1. calcium zinc antimonide CaZn₂Sb₂ [P3̄m1, trigonal], (112̄0) facet, 9.0 Å thick: GGA-PBEsol CBM depth below vacuum 3.08 eV
2. nickel copper silicide NiCuSi [F4̄3m, cubic], (110) facet, 3.8 Å thick: GGA-PBEsol mean nearest-neighbour distance 2.285 Å, distance between the top and bottom atomic planes of the slab 2.104 Å, minimum atomic pair distance r_min 2.228 Å
3. lithium yttrium aluminum silicide LiYAlSi₂ [Imm2, orthorhombic], neutral Li-on-Al antisite, 35-atom supercell, elemental reference states: GGA-PBE E_f 0.02 eV
4. Sr4TeSe3 [Pm-3m]: PET-OMAD-S (machine-learned potential) ΔEf -1.96 eV/atom
5. H2NiO2 [P-3m1], sheet, 4 layers: r²SCAN+rVV10 cleavage energy 0.72 J/m^2
6. K₂BrCl [P4/mmm, tetragonal]: PET-OMat-S (machine-learned potential) volume 30.7 Å³ per atom
7. Fe₂PtNi intermetallic [Pmmm, orthorhombic]: EAM (force field) volume 11.8 Å³ per atom
8. IrCuAl₄ intermetallic [I422, tetragonal]: DFT-LDA (remark: doubtful: it includes the strain energy of another functional's geometry) ΔEf -0.42 eV/atom
9. Ti₂PtAu intermetallic [P4/mmm, tetragonal], neutral H interstitial defect, 32 atoms/cell: DFT-LDA density of electronic states g(E) within roughly 0.4 eV on either side of the Fermi level 1.063 states/eV per atom
10. Fe₂CoNi intermetallic [Pmmm, orthorhombic], (110) facet, 4.0 Å thick: GGA-PBEsol (remark: doubtful) density of electronic states g(E) within roughly 0.2 eV on either side of the Fermi level 1.015 states/eV per atom, spin polarisation of the electronic states near the Fermi level -58.90 %
11. barium zirconium tin oxide Ba₃Zr₂SnO₉ [Cmmm, orthorhombic]: SevenNet-0 (machine-learned potential) compression modulus 148 GPa
12. hafnium zirconium carbide Hf₄ZrC₅ [C2/m, monoclinic], (100) facet, 18.9 Å thick: PET-MAD-S 1.6 (machine-learned potential) E_surf 4.04 J/m^2
13. Ga₃Al₂As₄Sb [Imm2, orthorhombic]: PET-OMAD-S (machine-learned potential) compression modulus 60 GPa
14. orthorhombic Ta₂NiSe₅, two-dimensional structure, 2-layer slab: PBE+D3(BJ) WF 4.93 eV
15. indium iodide InI [Cmcm, orthorhombic]: PBE0@PBE calculated energy gap 2.28 eV
16. Y2PtZn [P4/mmm], neutral O interstitial, 32-atom cell: GGA-PBE density of electronic states g(E) within roughly 0.4 eV on either side of the Fermi level 0.596 states/eV per atom
17. HfTiS₂Se₂ [P2/m, monoclinic]: PBE+D3(BJ) lattice constant a 5.852 Å, cell length b 3.537 Å, length of lattice vector c 6.138 Å, density 5.862 g/cm3, mean nearest-neighbour distance 2.498 Å, lattice parameter β (conventional cell) 90.79 deg
18. magnesium oxide MgO [Fm3̄m, cubic], F replacing O, substitution level 1/16: GGA-PBEsol (remark: doubtful) total magnetization of the cell 0.337 μ_B, largest atomic spin magnetic moment 0.006 μ_B
19. CrB [Cmcm], neutral Cr-on-B antisite, 24-atom cell, Cr-rich: GGA-PBEsol E_f 3.58 eV
20. GeSi₂N₄ [P2₁/m, monoclinic]: GGA-PBEsol calculated direct gap Eg,dir 3.775 eV
21. trigonal LiNbO₃: HSE06@PBE calculated max. energy gap near EF 5.524 eV, calculated energy gap between occupied and unoccupied states 5.524 eV; vs measured: band gap = 4.0 eV (approximate)
22. hafnium zirconium titanium nitride Hf₂ZrTiN₄ [Pmmm, orthorhombic]: GGA-PBEsol density of electronic states g(E) within roughly 0.4 eV on either side of the Fermi level 0.339 states/eV per atom
23. Fe₂CoMn intermetallic [P4/mmm, tetragonal]: GGA-PBE net magnetization 1.86 Bohr magnetons per atom
24. FeCo₂Ni intermetallic [I4̄m2, tetragonal]: GGA-PBEsol volume 10.6 Å³ per atom
25. titanium palladium germanide TiPdGe [P6̄2m, hexagonal], (101̄0) facet, 7.6 Å thick: GGA-PBEsol density of electronic states g(E) within roughly 0.2 eV on either side of the Fermi level 0.797 states/eV per atom
26. TiPBr [P3m1, trigonal], two-dimensional structure, 3-layer slab: DFT-LDA (remark: doubtful) CBM depth below vacuum 4.38 eV
27. Al₂B₃As₄P [Cm, monoclinic]: GGA-PBEsol (remark: doubtful: the gap is so narrow that the bands may be inverted) hole effective mass mh* harmonically averaged over directions 0.272 m_0
28. delta-Al₃Ni₂ (0001), 4.9 Å thick: GGA-PBE WF 4.43 eV
29. WSiGe (0001) [P3₂12, trigonal], 6.7 Å thick: DFT-LDA WF 4.62 eV
30. zirconium ruthenium phosphide ZrRuP [P31m, trigonal], neutral P monovacancy (next to 6 Ru and 3 Zr), 27-atom supercell, elemental reference states: GGA-PBEsol E_f 2.68 eV
31. ScTaO4 [I41md], neutral Ta vacancy, 36-atom cell: GGA-PBE mean radial displacement of the defect's first coordination shell (positive outward) 0.246 Å, largest displacement of a host atom 0.658 Å
32. titanium platinum silicide TiPtSi [Pnma, orthorhombic], (001) facet, 18.3 Å thick: PET-MAD-S 1.6+D3(BJ) (machine-learned potential) E_surf 2.85 J/m^2